{"formula": "CdMoF₆", "sg": "R3̄, rhombohedral", "case": "on the lattice of MgMoF6", "xc": "r2SCAN meta-GGA", "remark": "doubtful: the run may have ended in a false, metastable or unconverged electronic or spin state", "electronic density of states near the Fermi level (within about 0.2 eV) [states/eV per atom]": 0.746, "degree of spin polarisation around EF [%]": 100}
{"formula": "SrTaO₃", "sg": "I4/mcm, tetragonal", "case": "+1.5% uniaxial strain along [110], other dimensions held", "xc": "DFT (PBEsol)", "electronic density of states near the Fermi level (within about 0.2 eV) [states/eV per atom]": 0.242, "E(ε) − E(0) [meV/atom]": 2.954, "uniaxial stress (tension positive) [GPa]": 5.062}
{"formula": "Nb₅Ni₂", "sg": "I4/mmm, tetragonal", "xc": "DFT (PBEsol)", "electronic density of states near the Fermi level (within about 0.2 eV) [states/eV per atom]": 1.019}
{"formula": "C11b niobium disilicide", "sg": "I4/mmm, tetragonal", "case": "+4.5% shear strain between [100] and [001]", "xc": "vdW-DF-cx", "electronic density of states near the Fermi level (within about 0.2 eV) [states/eV per atom]": 0.325, "average electron speed at the Fermi level [10⁵ m/s]": 6.627, "E(ε) − E(0) [meV/atom]": 16.89, "shear stress [GPa]": 8.177}
{"formula": "W₂Ga₃", "sg": "P1̄, triclinic", "case": "on the lattice of V2Ga3", "xc": "DFT (PBEsol)", "remark": "doubtful: it relaxed to a cell whose proportions differ from the given one's by over 8%", "electronic density of states near the Fermi level (within about 0.2 eV) [states/eV per atom]": 0.549}
{"formula": "Ti₃IrCu₂Al₃", "sg": "P6̄2m, hexagonal", "case": "at 12 GPa", "xc": "r2SCAN meta-GGA", "electronic density of states near the Fermi level (within about 0.2 eV) [states/eV per atom]": 0.703}
{"formula": "Ti2Mg5", "sg": "R-3m", "case": "on the lattice of Ti2Al5", "xc": "DFT (PBEsol)", "electronic density of states near the Fermi level (within about 0.2 eV) [states/eV per atom]": 0.572}
{"formula": "ordered Mg₀.₅Zn₀.₅HfPt₂", "sg": "R3̄m, rhombohedral", "case": "-1.2% uniaxial strain along [0001]", "xc": "rev-vdW-DF2", "electronic density of states near the Fermi level (within about 0.2 eV) [states/eV per atom]": 0.487}
{"formula": "CrB-type tungsten monoboride", "case": "+1.6% uniaxial strain along [010], other dimensions held", "xc": "DFT-LDA", "electronic density of states near the Fermi level (within about 0.2 eV) [states/eV per atom]": 0.424, "average electron speed at the Fermi level [10⁵ m/s]": 6.358}
{"formula": "calcium iridate", "sg": "P6₃22, hexagonal", "case": "+1.5% biaxial strain in the (0001) plane", "xc": "DFT (PBEsol)", "electronic density of states near the Fermi level (within about 0.2 eV) [states/eV per atom]": 0.550, "direction-averaged in-plane stress σip (positive for tension) [GPa]": 2.656}
{"formula": "Sc5FePd4", "sg": "P4/mmm", "xc": "LDA (VWN)", "electronic density of states near the Fermi level (within about 0.2 eV) [states/eV per atom]": 0.566}
{"formula": "W₅Al₂C₃", "sg": "R3̄m, rhombohedral", "case": "-1.5% biaxial strain in the (11-20) plane", "xc": "r2SCAN meta-GGA", "electronic density of states near the Fermi level (within about 0.2 eV) [states/eV per atom]": 0.590, "E(ε) − E(0) [meV/atom]": 8.522, "direction-averaged in-plane stress σip (positive for tension) [GPa]": -6.931}
{"formula": "CaScSb₂", "sg": "I4/mmm, tetragonal", "xc": "HSE06 hybrid DFT", "electronic density of states near the Fermi level (within about 0.2 eV) [states/eV per atom]": 0.461}
{"formula": "Hf₃Ti₂In₃", "sg": "Immm, orthorhombic", "xc": "HSEsol+SOC", "electronic density of states near the Fermi level (within about 0.2 eV) [states/eV per atom]": 0.535}
{"formula": "NbWMoS6", "sg": "P3m1", "xc": "HSEsol+SOC", "electronic density of states near the Fermi level (within about 0.2 eV) [states/eV per atom]": 0.228}
{"formula": "TiPt2Se3Te3", "sg": "P3m1", "xc": "r²SCAN+rVV10", "electronic density of states near the Fermi level (within about 0.2 eV) [states/eV per atom]": 0.264}
{"formula": "ordered ZnSe₀.₈Te₀.₂", "sg": "I4/mmm, tetragonal", "xc": "r2SCAN meta-GGA", "electronic density of states near the Fermi level (within about 0.2 eV) [states/eV per atom]": 0.249}
{"formula": "Rb₂Sc₂Bi₂Se", "sg": "I4/mmm, tetragonal", "xc": "HSE06 hybrid DFT", "electronic density of states near the Fermi level (within about 0.2 eV) [states/eV per atom]": 0.121}
{"formula": "Nb₂TiTaC₄", "sg": "P3m1, trigonal", "xc": "HSE06 hybrid DFT", "remark": "doubtful", "electronic density of states near the Fermi level (within about 0.2 eV) [states/eV per atom]": 0.348}
{"formula": "Sn3Zn2Te5", "sg": "R-3m", "case": "at 4 GPa", "xc": "DFT (PBEsol)", "electronic density of states near the Fermi level (within about 0.2 eV) [states/eV per atom]": 0.213}
{"formula": "RuRh", "sg": "P-3m1", "xc": "DFT (PBEsol)", "electronic density of states near the Fermi level (within about 0.2 eV) [states/eV per atom]": 1.161}
{"formula": "Hf₃Te₂", "sg": "I4/mmm, tetragonal", "case": "+1.2% biaxial strain in the (001) plane", "xc": "HSE06+D3(BJ)", "electronic density of states near the Fermi level (within about 0.2 eV) [states/eV per atom]": 0.326, "E(ε) − E(0) [meV/atom]": 5.553, "direction-averaged in-plane stress σip (positive for tension) [GPa]": 3.095}
{"formula": "TaTi₃P₄", "sg": "C2, monoclinic", "case": "at 8 GPa", "xc": "BEEF-vdW", "electronic density of states near the Fermi level (within about 0.2 eV) [states/eV per atom]": 0.920}
{"formula": "Ti2WSn", "sg": "Cmcm", "case": "+1.5% shear strain between [010] and [001]", "xc": "r2SCAN meta-GGA", "electronic density of states near the Fermi level (within about 0.2 eV) [states/eV per atom]": 0.341, "E(ε) − E(0) [meV/atom]": 0.789, "shear stress [GPa]": 0.919}
{"formula": "TcPt₃O₆", "sg": "Cmmm, orthorhombic", "case": "-3% biaxial strain in the (010) plane", "xc": "r²SCAN+SOC", "electronic density of states near the Fermi level (within about 0.2 eV) [states/eV per atom]": 0.447, "E(ε) − E(0) [meV/atom]": 24.15, "direction-averaged in-plane stress σip (positive for tension) [GPa]": -10.93}
{"formula": "molybdenum ditelluride", "case": "2D form, +3.2% biaxial strain in its plane", "xc": "AM05", "remark": "doubtful: the average over energy may be far from the value at the Fermi level itself, and can even change the other way", "electronic density of states near the Fermi level (within about 0.2 eV) [states/eV per atom]": 0.238}
{"formula": "GdC2", "sg": "C2/c", "xc": "DFT (PBEsol)", "electronic density of states near the Fermi level (within about 0.2 eV) [states/eV per atom]": 0.316, "degree of spin polarisation around EF [%]": -22.64, "arithmetic mean of the Voigt and Reuss shear moduli [GPa]": 46.34, "Hill-averaged Young's modulus [GPa]": 120.4, "highest spin moment of any atom [μ_B]": 6.836, "isotropic Poisson ratio (VRH)": 0.299}
{"formula": "Au₂Ag₆As", "sg": "Immm, orthorhombic", "case": "on the lattice of Au2Ag6Sb", "xc": "BEEF-vdW", "remark": "doubtful", "electronic density of states near the Fermi level (within about 0.2 eV) [states/eV per atom]": 0.336}
{"formula": "Sc₄PtNi₂Al", "sg": "R3̄m, rhombohedral", "case": "-1.5% biaxial strain in the (0001) plane", "xc": "DFT (PBEsol)", "electronic density of states near the Fermi level (within about 0.2 eV) [states/eV per atom]": 0.698, "E(ε) − E(0) [meV/atom]": 4.652, "direction-averaged in-plane stress σip (positive for tension) [GPa]": -2.968}
{"formula": "Ti₄CrNi₃", "sg": "P4/mmm, tetragonal", "xc": "AM05", "electronic density of states near the Fermi level (within about 0.2 eV) [states/eV per atom]": 1.237}
{"formula": "Zr₃TaC₂N₂", "sg": "R3̄m, rhombohedral", "case": "+2% biaxial strain in the (0001) plane", "xc": "vdW-DF-cx", "electronic density of states near the Fermi level (within about 0.2 eV) [states/eV per atom]": 0.310}
{"formula": "Nb₃Au₂", "sg": "I4/mmm, tetragonal", "case": "+1.5% uniaxial strain along [001]", "xc": "AM05", "electronic density of states near the Fermi level (within about 0.2 eV) [states/eV per atom]": 0.704}